{"compound": "reaction IrCp(CO)2* → Ir(cyclo[CCHCHCHCH])(CO)2* + H* on Ir(111) precovered with 1.2 (Cp) per nm²", "system": "1.61 nm² surface supercell", "method": "RPBE//rev-vdW-DF2", "remark": "an adsorbate's ring lies on the surface, and has nearly left its metal", "E_TS − E_IS, with the adsorbed reactant as initial state [eV]": 0.72}
{"compound": "the reaction Si2Cl6* → SiCl2SiCl3* + Cl* on Si-terminated Mo3Si(110) precovered with 5.9 Br per nm²", "system": "1.35 nm² cell", "method": "rev-vdW-DF2", "remark": "this method missed its lab check on clean surfaces' barriers; DFT didn't follow the whole path", "E_TS − E_IS, with the adsorbed reactant as initial state [eV]": 1.24, "transition-state energy relative to the gas-phase reactant [eV]": 0.84}